Calculated properties

Within r²SCAN, an O atom (bonded to 3 Ga; 3.84 Å from the defect) at interstitial H (charge +1; as a hydroxyl; nearest metals Ga at 2.3 Å, Ga at 2.4 Å, In at 2.6 Å, Ga at 3.0 Å and Ga at 3.0 Å) in a-InGaZnO4 (cooling rate 3 K/ps) (remark: not checked against measurements; a learned potential made the glass; without the cell's charged background, about 0.2 eV higher per unit of positive charge; with the core hole its sign may differ) is found to have an initial-state O 1s core-level binding energy shift relative to the O average in the defect-free film of 0.54 eV and an initial-state O 1s core-level binding energy shift relative to the same atom in the defect-free structure of 0.20 eV.